First-principles data

| Crystal | Space group | Theory | Total magnetic moment per atom [μ_B/atom] |
|---|---|---|---|
| Tl2SiF6 (thallium fluorosilicate) | Fm-3m | r2SCAN+rVV10 | 0.00 |